N12 gives the (010) surface plane of CuAlSTe in Cc, monoclinic (d_slab = 15.9 Å) an E_vac − E_CBM of 3.66 eV.

PBEsol predicts that the (11-20) surface plane of W₂MoCrN₄ in P-6m2, hexagonal (d_slab = 4.2 Å) has an electron work function of 4.20 eV.

r²SCAN predicts that K at the Ba position in Ba₃SrAs in R-3m, rhombohedral (1-in-21 replacement) has an electronic density of states near the Fermi level (within about 0.4 eV) of 1.005 states/eV per atom.

r²SCAN predicts that a neutral In vacancy (site 1 of 2) in In3Al2Sb5 in I-4m2 (30-atom cell) has an average outward breathing displacement of the defect's nearest neighbours of -0.417 Å and a max. displacement of host atoms of 0.424 Å.

PBEsol gives a neutral Tl-on-I antisite (site 1 of 2) in K₂ScTlI₆ in R3, rhombohedral (calculated in a cell of 30 atoms) a cell spin magnetic moment of 0.000 μ_B and a maximum site-projected spin moment of 0.180 μ_B.

PET-MAD-S 1.6 (machine-learned potential) gives Pb3Sn2Se4Te in R3m a formation energy from the elements of -0.54 eV atom⁻¹.

r²SCAN predicts that ordered Si₀.₅Ge₀.₃Sn₀.₂ in Cm, monoclinic has an average distance from Sn to its 4 nearest neighbors of 2.594 Å.

r2SCAN+SOC gives YCuP in I41md an electronic density of states near the Fermi level (within about 0.4 eV) of 0.378 states/eV per atom.

HSE06 gives Tl₂MnCl₂Br₄ in I4/mmm, tetragonal (remark: doubtful) a calculated largest eigenvalue gap in the neighborhood of the Fermi level of 1.044 eV.

PBEsol predicts that As at the Ge position (site 3 of 10) in Sn₂Ge₅ in Cm, monoclinic (1-in-30 replacement) has an electronic density of states near the Fermi level (within about 0.4 eV) of 0.142 states/eV per atom.

LDA predicts that I substituting for Se (site 2 of 4) in HfZrSn2Se8 in P-3m1 (1 in 24) has a calculated energy separation between the highest filled and lowest empty states of 0.000 eV.

PET-OMAD-S (machine-learned potential) gives the (110) surface plane of Hf₂MoIn in P4/mmm, tetragonal (d_slab = 7.2 Å) a γ_surf of 1.87 J/m².